Formula	Space group	Functional	Calculated E_gap [eV]
OsBa3LiO6	R-3c	HSE06	2.76
CuO	P42/mmc	HSE06	2.71
Li6FeN4	P42/nmc	HSE06	1.72
SrZrAs2	R-3m	HSE06	0.00